DFT results

When Sr2SiS4 (space group P21/m) is calculated with hybrid DFT (HSE06), the formation energy from the elements is -1.73 eV per atom.

We ran DFT (r2SCAN) on TmFe2Si2 (space group I4/mmm) and found that its formation energy from the elements is -0.59 eV per atom.

When CaGeSe2 (space group Pm) is calculated with DFT (r2SCAN), the formation energy from the elements is -1.24 eV per atom.

We ran DFT (r2SCAN) on Pd13Zn3 (space group Amm2) and found that its formation energy from the elements is -0.26 eV per atom.

We ran vdW-DF-cx on InSiTe3 (space group P-31m) and found that its formation energy from the elements is -0.18 eV per atom.

We ran PBE0 on ScGaO3 (space group P6_3cm) and found that its formation energy from the elements is -2.86 eV per atom.

We ran DFT (r2SCAN) on Ag2CdSnTe3S (space group Cm) and found that its formation energy from the elements is -0.30 eV per atom.

We ran r2SCAN+rVV10 on tin(IV) selenate (Sn(SeO4)2) (space group C2/c) and found that its formation energy from the elements is -0.85 eV per atom.